{"compound": "hexagonal Ca2Mg3Ir", "space_group": "P63/mmc, #194", "system": "(10-10) facet, film thickness 10.2 Å", "method": "HSE06", "E_vac − E_F [eV]": 2.91}
{"compound": "FePd2Cu", "system": "(100) film, about 8 Å thick ({110} on the underlying tetragonal axes), with Ni for the outermost Cu", "method": "LDA", "E_vac − E_F [eV]": 4.89}
{"compound": "Fe2PtNi", "space_group": "R-3m", "system": "(10-10) surface, 4.5 Å film", "method": "PBEsol", "E_vac − E_F [eV]": 4.97}
{"compound": "rhombohedral Co2Sb3", "space_group": "R-3c, #167", "system": "(10-11) facet, film thickness 10.5 Å", "method": "r²SCAN", "E_vac − E_F [eV]": 4.64}
{"compound": "Ca3In3Sn2", "space_group": "Cmcm", "system": "(010) surface, 11.6 Å film", "method": "HSE06", "E_vac − E_F [eV]": 3.10}
{"compound": "Mg5Pd4In4", "space_group": "I4/m", "system": "(110) surface, 8.6 Å film", "method": "HISS", "E_vac − E_F [eV]": 4.03}
{"compound": "cubic HfCoNiGa", "space_group": "F-43m, #216", "system": "(110) facet, film thickness 8.5 Å", "method": "PBEsol", "E_vac − E_F [eV]": 4.22}
{"compound": "AgF3", "space_group": "Pnma", "system": "(001) surface, 8.4 Å film", "method": "WC", "remark": "doubtful", "E_vac − E_F [eV]": 8.46}
{"compound": "Co2Ge", "system": "(100) film, about 7 Å thick, with Ni for the outermost Co", "method": "r²SCAN", "remark": "doubtful", "E_vac − E_F [eV]": 4.57}
{"compound": "hexagonal UPt3", "space_group": "P63/mmc, #194", "system": "(0001) facet, film thickness 5.0 Å", "method": "HISS", "remark": "doubtful", "E_vac − E_F [eV]": 4.69}
{"compound": "tetragonal IrPtGe4", "space_group": "I41/amd, #141", "system": "(110) facet, film thickness 4.2 Å", "method": "r²SCAN", "E_vac − E_F [eV]": 4.58}
{"compound": "ScZr5Rh6", "space_group": "Cmmm", "system": "(010) surface, 6.9 Å film", "method": "PBEsol", "E_vac − E_F [eV]": 4.04}